Formula & System & Theory & Remark & Result \\
\hline
an SnS-type monolayer of PbSnSe2 (Sn and Se above, Pb and Se below) & relaxed from a polar start & LDA & not checked against measurements; it has no polar well & valence-band maximum (VBM) vs. vacuum above the slab -4.562 eV; conduction band minimum relative to the top vacuum level -3.801 eV \\
bilayer of GaSe-type GaInTe2 (Te-In-Ga-Te from the bottom) on GaSe-type GaInTe2 (Te-Ga-In-Te from the bottom) in AbbA BaaB stacking & bottom-up stacking notation, uppercase anions & rev-vdW-DF2 & not checked against measurements & valence-band maximum (VBM) vs. vacuum above the slab -5.161 eV; conduction band minimum relative to the top vacuum level -4.351 eV \\
SeMoS/SMoSe bilayer of Janus MoSSe in the AbA BcB configuration & biaxially strained by +4%, stacking written from the bottom layer up, anion sites capitalized & HSE06 on r²SCAN+rVV10 geometries & not checked against measurements & absolute Γ-point VBM position (referenced to the vacuum above) -4.971 eV; layer-projected weight of the valence band maximum (VBM) on layer 1 from the bottom 46 %; layer-projected weight of the valence band maximum (VBM) on layer 2 from the bottom 54 %; K-valley conduction band edge E$_{c}$ relative to the vacuum level on the upper side -4.381 eV; layer 1 contribution to the CBM (layers counted from the bottom) 100 %; layer 2 contribution to the CBM (layers counted from the bottom) 0.00 % \\
monolayer boron phosphide on a polar monolayer of α-In2Se3-type Ga2Se3 & 2×2 on √3×√3 cells, rotated by 30°, the polar layer strained to fit, the polar layer's dipole away from boron phosphide, which lies on its sixfold side & rev-vdW-DF2 & not checked against measurements & valence-band maximum (VBM) vs. vacuum above the slab -5.362 eV; conduction band minimum relative to the top vacuum level -4.728 eV \\
6-layer stack of WS$_{2}$ in AbA BcB AbA BcB CaC AbA stacking & bottom-up stacking notation, uppercase anions & optB86b-vdW & not checked against measurements & valence-band maximum (VBM) vs. vacuum above the slab -5.414 eV; conduction band minimum relative to the top vacuum level -4.351 eV \\
an antiparallel bilayer of GaSe-type AlSe in AbbA CbbC stacking & sites lettered from the bottom, anions in capitals & rev-vdW-DF2 & not checked against measurements & valence-band maximum (VBM) vs. vacuum above the slab -5.773 eV; conduction band minimum relative to the top vacuum level -4.076 eV \\
6L WSe$_{2}$ (AbA BcB AbA BcB CaC BcB) & bottom-up stacking notation, uppercase anions & HSE06 on r²SCAN+rVV10 geometries & not checked against measurements & absolute Γ-point VBM position (referenced to the vacuum above) -5.225 eV; layer-projected weight of the valence band maximum (VBM) on layer 1 from the bottom 1 %; layer-projected weight of the valence band maximum (VBM) on layer 2 from the bottom 8 %; layer-projected weight of the valence band maximum (VBM) on layer 3 from the bottom 18 %; layer-projected weight of the valence band maximum (VBM) on layer 4 from the bottom 33 %; layer-projected weight of the valence band maximum (VBM) on layer 5 from the bottom 32 % \\
monolayer GaSe-type InTe on a polar monolayer of α-In2Se3-type Ga2Se3 & √3×√3 on 2×2 cells, rotated by 30°, the polar layer strained to fit, the polar layer's dipole away from GaSe-type InTe, which lies on its sixfold side & rev-vdW-DF2 with spin-orbit coupling & not checked against measurements & valence band maximum relative to the vacuum above (at 0.33 of the way from Γ to M in the supercell's folded zone) -5.429 eV; layer-projected weight of the valence band maximum (VBM) on layer 1 from the bottom 11 %; layer-projected weight of the valence band maximum (VBM) on layer 2 from the bottom 89 %; lowest conduction band energy (at Γ of the folded supercell zone) minus the top vacuum energy -4.916 eV; layer 1 contribution to the CBM (layers counted from the bottom) 99 %; layer 2 contribution to the CBM (layers counted from the bottom) 1 % \\
bilayer GaSe-structure In$_{2}$SeTe in AbbA BccB stacking with Te faces meeting at the interface (Se-In-In-Te below, Te-In-In-Se above) & bottom-up stacking notation, uppercase anions & HSE06 on r²SCAN+rVV10 geometries & not checked against measurements & valence band edge vs. the vacuum level above the top surface (at 0.19 of the way along Γ→K) -5.953 eV; layer-projected weight of the valence band maximum (VBM) on layer 1 from the bottom 48 %; layer-projected weight of the valence band maximum (VBM) on layer 2 from the bottom 52 %; E$_{CBM}$(Γ) − E$_{vac}$ (top side) -4.375 eV; layer 1 contribution to the CBM (layers counted from the bottom) 52 %; layer 2 contribution to the CBM (layers counted from the bottom) 48 % \\
α-In$_{2}$Se$_{3}$-type monolayer of Ga$_{2}$SeTe$_{2}$ (Se-Ga-Te-Ga-Te from the bottom) & relaxed from a polar seed structure with metal-anion tetrahedra below and octahedra above & r2SCAN & not checked against measurements; rough, as the gap is nearly or fully closed; the polar form is unstable; another form is lower than the polar one & valence-band maximum (VBM) vs. vacuum above the slab -5.124 eV; conduction band minimum relative to the top vacuum level -5.204 eV \\
a bilayer of boron phosphide on WSSe (S-W-Se from the bottom) in AbA Cb stacking & sites lettered from the bottom, anions in capitals, strained to a common lattice & optB86b-vdW & not checked against measurements & valence-band maximum (VBM) vs. vacuum above the slab -4.976 eV; conduction band minimum relative to the top vacuum level -4.409 eV \\
SWSe/SeWS bilayer of Janus WSSe in the AbA BcB configuration & biaxially strained by -2%, stacking written from the bottom layer up, anion sites capitalized & LDA & not checked against measurements & valence-band maximum (VBM) vs. vacuum above the slab -5.970 eV; conduction band minimum relative to the top vacuum level -4.539 eV \\
6-layer stack of BN in Ab Bc Ca Ab Ca Ab stacking & bottom-up stacking notation, uppercase anions & HSE06 on r²SCAN+rVV10 geometries & not checked against measurements & vacuum-aligned VBM at K (upper-side vacuum) -6.279 eV; layer-projected weight of the valence band maximum (VBM) on layer 1 from the bottom 100 %; layer-projected weight of the valence band maximum (VBM) on layer 2 from the bottom 0.00 %; layer-projected weight of the valence band maximum (VBM) on layer 3 from the bottom 0.00 %; layer-projected weight of the valence band maximum (VBM) on layer 4 from the bottom 0.00 %; layer-projected weight of the valence band maximum (VBM) on layer 5 from the bottom 0.00 % \\
bilayer of GaSe-type Ga2SSe (S-Ga-Ga-Se from the bottom) on GaSe in AbbA CbbC stacking & stacking sequence read from the bottom up, capital letters denote anions, lattice-matched by strain & rev-vdW-DF2 with spin-orbit coupling & not checked against measurements & valence band edge vs. the vacuum level above the top surface (at 0.14 of the way along Γ→K) -5.541 eV; layer-projected weight of the valence band maximum (VBM) on layer 1 from the bottom 64 %; layer-projected weight of the valence band maximum (VBM) on layer 2 from the bottom 36 %; E$_{CBM}$(Γ) − E$_{vac}$ (top side) -4.205 eV; layer 1 contribution to the CBM (layers counted from the bottom) 14 %; layer 2 contribution to the CBM (layers counted from the bottom) 86 % \\
SnSSe on GaSe with the S plane at the interface (S-Sn-Se upward), AbbA CaB stacking & stacking sequence read from the bottom up, capital letters denote anions, lattice-matched by strain & rev-vdW-DF2 with spin-orbit coupling & not checked against measurements & valence band edge vs. the vacuum level above the top surface (at 0.25 of the way along Γ→K) -5.644 eV; layer-projected weight of the valence band maximum (VBM) on layer 1 from the bottom 89 %; layer-projected weight of the valence band maximum (VBM) on layer 2 from the bottom 11 %; vacuum-aligned CBM at M (top-side vacuum reference) -5.368 eV; layer 1 contribution to the CBM (layers counted from the bottom) 2 %; layer 2 contribution to the CBM (layers counted from the bottom) 98 % \\
AbC/AbC-stacked ZrSSe over ZrS$_{2}$ (S, Zr and Se planes from the bottom up) & stacking sequence read from the bottom up, capital letters denote anions, lattice-matched by strain & HSE06 on r²SCAN+rVV10 geometries & not checked against measurements & absolute Γ-point VBM position (referenced to the vacuum above) -6.413 eV; layer-projected weight of the valence band maximum (VBM) on layer 1 from the bottom 0.00 %; layer-projected weight of the valence band maximum (VBM) on layer 2 from the bottom 100 %; vacuum-aligned CBM at M (top-side vacuum reference) -5.120 eV; layer 1 contribution to the CBM (layers counted from the bottom) 72 %; layer 2 contribution to the CBM (layers counted from the bottom) 28 % \\
4-layer GaS slab stacked AbbA BccB AbbA BaaB from bottom to top & bottom-up stacking notation, uppercase anions & HSE06 on r²SCAN+rVV10 geometries & not checked against measurements & absolute Γ-point VBM position (referenced to the vacuum above) -6.269 eV; layer-projected weight of the valence band maximum (VBM) on layer 1 from the bottom 14 %; layer-projected weight of the valence band maximum (VBM) on layer 2 from the bottom 38 %; layer-projected weight of the valence band maximum (VBM) on layer 3 from the bottom 36 %; layer-projected weight of the valence band maximum (VBM) on layer 4 from the bottom 12 %; vacuum-aligned CBM at M (top-side vacuum reference) -3.714 eV \\
2D α-In$_{2}$Se$_{3}$-like GaInSeTe$_{2}$ with the bottom-to-top atomic sequence Te-Ga-Se-In-Te & polar form = fourfold metal below, reversed form = fourfold metal above, evaluated at the polar form's lattice & PBEsol & not checked against measurements & valence-band maximum (VBM) vs. vacuum above the slab -4.861 eV; conduction band minimum relative to the top vacuum level -4.127 eV \\
monolayer WSe2 on a polar monolayer of CuBiP2Se6 & 2×2 on 1×1 cells, the polar layer strained to fit, the polar layer's dipole away from WSe2, which lies on its side without the Cu & optB86b-vdW & not checked against measurements & valence-band maximum (VBM) vs. vacuum above the slab -5.274 eV; conduction band minimum relative to the top vacuum level -4.730 eV \\
a bilayer of ZrSSe (S-Zr-Se from the bottom) on PtSe2 in AbC AbC stacking & sites lettered from the bottom, anions in capitals, strained to a common lattice & rev-vdW-DF2 & not checked against measurements & valence-band maximum (VBM) vs. vacuum above the slab -5.818 eV; conduction band minimum relative to the top vacuum level -5.398 eV \\
a bilayer of PtSSe (Se-Pt-S from the bottom) on PtSe2 in AbC AcB stacking & sites lettered from the bottom, anions in capitals, strained to a common lattice & optB86b-vdW & not checked against measurements & valence-band maximum (VBM) vs. vacuum above the slab -5.978 eV; conduction band minimum relative to the top vacuum level -5.263 eV \\
a parallel bilayer of CdCl2 on HfSe2 in AbC BcA stacking & sites lettered from the bottom, anions in capitals, strained to a common lattice & optB86b-vdW & not checked against measurements & valence-band maximum (VBM) vs. vacuum above the slab -5.667 eV; conduction band minimum relative to the top vacuum level -5.083 eV \\
bilayer of α-In2Se3-type Al2Se3 (fourfold side down) in AbBcA CaAbC stacking & bottom-up stacking notation, uppercase anions & r²SCAN+rVV10 & not checked against measurements; rough, as the gap is nearly or fully closed & top of the valence band at 0.24 of the distance from Γ to M referred to the vacuum level above -6.855 eV; layer-projected weight of the valence band maximum (VBM) on layer 1 from the bottom 0.00 %; layer-projected weight of the valence band maximum (VBM) on layer 2 from the bottom 100 %; vacuum-aligned CBM at M (top-side vacuum reference) -6.727 eV; layer 1 contribution to the CBM (layers counted from the bottom) 100 %; layer 2 contribution to the CBM (layers counted from the bottom) 0.00 % \\
antiparallel bilayer of Bi2SeTe2 in AbCaB CbAcB stacking & bottom-up stacking notation, uppercase anions & rev-vdW-DF2 & not checked against measurements & valence-band maximum (VBM) vs. vacuum above the slab -5.321 eV; conduction band minimum relative to the top vacuum level -4.745 eV \\